Simulation summary

Crystal & Space group & Theory & Distance to the next valence band [eV] \\
\hline
cobalt phosphoselenide (CoPSe) & P2$_1$/c & DFT (r2SCAN) & 0.83 \\